Simulation summary

crystal & space group & case & method & remark & result \\
\hline
tetragonal TaPt8 & No. 139 & - & r2SCAN meta-GGA & - & lowest optical phonon at the zone centre (negative if imaginary) 86.07 cm⁻¹ \\
monoclinic V2Pd8NiRu & No. 12 & +0.8% [010] uniaxial strain & PET-OMat-S (machine-learned potential) & - & lowest optical phonon at the zone centre (negative if imaginary) -66.32 cm⁻¹ \\
K2ZnZrS4 & P2/m & - & PET-MAD-S 1.6 (machine-learned potential) & - & lowest optical phonon at the zone centre (negative if imaginary) 30.02 cm⁻¹ \\
tetragonal Zn3SSe2 & No. 119 & - & r2SCAN meta-GGA & - & lowest optical phonon at the zone centre (negative if imaginary) 68.45 cm⁻¹; mean lattice thermal conductivity at 300 K 15.94 W/(m K); lattice thermal conductivity across the c axis at 300 K 16.91 W/(m K); mean lattice thermal conductivity at 300 K with a single isotope of each element 16.69 W/(m K) \\
rhombohedral NiSiO3 & No. 148 & keeping the NiGeO3 lattice & DFT (PBEsol) & - & lowest optical phonon at the zone centre (negative if imaginary) 161.4 cm⁻¹ \\
Zr2VAl3 & R-3m & +2.4% uniaxial strain along [0001], other dimensions held & DFT (PBEsol) & - & lowest optical phonon at the zone centre (negative if imaginary) 128.3 cm⁻¹ \\
tetragonal Sr2Ir2GaGe & No. 99 & - & DFT (PBEsol) & - & lowest optical phonon at the zone centre (negative if imaginary) 98.28 cm⁻¹; resistivity from phonons at 300 K (in the basal plane) 39.54 μΩ cm; resistivity from phonons at 300 K (along c) 28.57 μΩ cm; electron-phonon coupling constant λ 0.286; electrons' mean free path at 300 K 6.364 nm \\
cubic MgS2 & No. 205 & - & r2SCAN meta-GGA & - & lowest optical phonon at the zone centre (negative if imaginary) 127.1 cm⁻¹; mean lattice thermal conductivity at 300 K 11.55 W/(m K); mean lattice thermal conductivity at 300 K with a single isotope of each element 11.84 W/(m K) \\
orthorhombic PtTiCu2 & No. 65 & - & DFT (PBEsol) & - & lowest optical phonon at the zone centre (negative if imaginary) 97.63 cm⁻¹ \\
tetragonal Mg3IrAu2 & No. 123 & - & HSE06 hybrid DFT & - & lowest optical phonon at the zone centre (negative if imaginary) 58.61 cm⁻¹ \\
BeMgCd2Te4 & P-42m & -0.8% biaxial strain in the (001) plane & DFT (PBEsol) & - & lowest optical phonon at the zone centre (negative if imaginary) 35.08 cm⁻¹; mean electronic relative permittivity 7.681; long-wavelength refractive index (mean over directions) 2.771; birefringence (extraordinary less ordinary index) 0.034 \\
tetragonal Rb2CdF2Cl2 & No. 139 & - & SevenNet-0 (machine-learned potential) & - & lowest optical phonon at the zone centre (negative if imaginary) 46.77 cm⁻¹ \\
Ba3Lu4O9 & R3 & +2.4% biaxial strain in the (10-10) plane, other dimensions held & r2SCAN meta-GGA & - & lowest optical phonon at the zone centre (negative if imaginary) 31.82 cm⁻¹; mean electronic relative permittivity 3.953; long-wavelength refractive index (mean over directions) 1.988 \\
tetragonal Hf4SnPbAs6 & No. 121 & +1.6% biaxial strain parallel to (100) & DFT (PBEsol) & - & lowest optical phonon at the zone centre (negative if imaginary) 30.62 cm⁻¹ \\
cubic TiNi2 & No. 227 & -1.6% [001] uniaxial strain & DFT (PBEsol) & - & lowest optical phonon at the zone centre (negative if imaginary) -41.06 cm⁻¹ \\
tetragonal YSc2Al2N5 & No. 139 & - & DFT (PBEsol) & - & lowest optical phonon at the zone centre (negative if imaginary) -223.3 cm⁻¹ \\
orthorhombic NbPdPt & No. 44 & keeping the NbCoPd lattice & HSE06 hybrid DFT & doubtful: differences from other cells or methods may come from unequal k-meshes, smearings or other settings & lowest optical phonon at the zone centre (negative if imaginary) 178.8 cm⁻¹ \\
tetragonal CaTaGe & No. 129 & - & DFT (PBEsol) & - & lowest optical phonon at the zone centre (negative if imaginary) 122.6 cm⁻¹; resistivity from phonons at 300 K (in the basal plane) 24.30 μΩ cm; resistivity from phonons at 300 K (along c) 355.8 μΩ cm; electron-phonon coupling constant λ 0.357; electrons' mean free path at 300 K 6.256 nm \\
orthorhombic TiAu5 & No. 65 & pressure: 20 GPa & DFT (PBEsol) & - & lowest optical phonon at the zone centre (negative if imaginary) 79.61 cm⁻¹ \\
rhombohedral ordered Cd0.25Zn0.75O & No. 160 & - & r2SCAN meta-GGA & - & lowest optical phonon at the zone centre (negative if imaginary) 40.15 cm⁻¹ \\
MgTiTeO6 & P312 & - & r²SCAN+D3(BJ) & - & lowest optical phonon at the zone centre (negative if imaginary) 89.47 cm⁻¹; mean electronic relative permittivity 4.206; long-wavelength refractive index (mean over directions) 2.051; birefringence (extraordinary less ordinary index) -0.365 \\
MnCo2Sn & Fm-3m & +3% biaxial strain in the (001) plane, other dimensions held & r2SCAN meta-GGA & - & lowest optical phonon at the zone centre (negative if imaginary) 181.0 cm⁻¹ \\
tetragonal La2BiO2 & No. 139 & +0.8% biaxial strain parallel to (001) & HSE06 hybrid DFT & - & lowest optical phonon at the zone centre (negative if imaginary) 55.08 cm⁻¹ \\
W2OF8 & C2/m & - & DFT-LDA & - & lowest optical phonon at the zone centre (negative if imaginary) 51.88 cm⁻¹ \\
tetragonal Mg2AuSn & No. 123 & - & PET-MAD-S 1.6 (machine-learned potential) & - & lowest optical phonon at the zone centre (negative if imaginary) 51.65 cm⁻¹ \\
gamma TiAl & - & +3.6% shear deformation between [001] and [110] & EAM (force field) & - & lowest optical phonon at the zone centre (negative if imaginary) 264.0 cm⁻¹ \\
tetragonal ordered BeSe0.5Te0.5 & No. 122 & +1.5% biaxial strain parallel to (100) & r2SCAN meta-GGA & - & lowest optical phonon at the zone centre (negative if imaginary) 116.0 cm⁻¹; mean electronic relative permittivity 6.296; long-wavelength refractive index (mean over directions) 2.509 \\
trigonal CaSn2Te3 & No. 164 & - & DFT-LDA & - & lowest optical phonon at the zone centre (negative if imaginary) 58.39 cm⁻¹ \\
monoclinic KBiO2 & No. 15 & +2% biaxial strain parallel to (010) & r2SCAN meta-GGA & - & lowest optical phonon at the zone centre (negative if imaginary) 67.90 cm⁻¹; mean electronic relative permittivity 3.934; long-wavelength refractive index (mean over directions) 1.984 \\
orthorhombic SrP & No. 71 & - & r2SCAN meta-GGA & - & lowest optical phonon at the zone centre (negative if imaginary) 116.2 cm⁻¹ \\
cubic TaRuCoZn & No. 216 & - & DFT (PBEsol) & - & lowest optical phonon at the zone centre (negative if imaginary) 174.9 cm⁻¹ \\
TiTa4 & R-3m & -3.6% biaxial strain in the (0001) plane, other dimensions held & PET-OMAD-S (machine-learned potential) & - & lowest optical phonon at the zone centre (negative if imaginary) 101.0 cm⁻¹ \\